First-principles data

Li4PbFeO6 (C2) by r2SCAN+U shifted to the HSE06 gap -> refractive index n at 50° from [010] (λ = 589 nm) 1.84, refractive index n at 42° from [010] (λ = 589 nm) 2.23, n(589 nm) at 34° from the a axis 2.54
C24H32N4O6 (P-1) by r2SCAN+rVV10 -> number of 2p electrons per nitrogen atom in filled states 3.6, mean energy of the filled nitrogen 2p states measured from the valence band edge -4.58 eV
SrMnS2 (Cmcm) by r²SCAN -> conduction-band effective mass along a 0.61 m₀, electron effective mass along the b axis 1.2 m₀, electron effective mass me* along the c direction 1.4 m₀
C12H9CoO4 (C2/c) by r2SCAN+rVV10 -> m*h (8° off [10−1]) 8.2 m₀, hole mass transverse to that direction 10 m₀